Computed values

CoZrSi2 (No. 71)
functional: DFT (r2SCAN)
Zr 4d partial density of states at the Fermi level per eV per Zr atom: 0.41
Co 3d partial density of states at the Fermi level per eV per Co atom: 0.46
Si 3p partial density of states at the Fermi level per eV per Si atom: 0.10

Pr3RuI3 (P21/m)
functional: r2SCAN+rVV10
Pr 5d partial density of states at the Fermi level per eV per Pr atom: 0.18
Ru 4d partial density of states at the Fermi level per eV per Ru atom: 0.032
I 5p partial density of states at the Fermi level per eV per I atom: 0.015